Task: estimate the PBEsol result for Sc2GeTe in P3m1 (P3m1 order with 38% unlike pairs).
Answer: volume 22.9 Å³/atom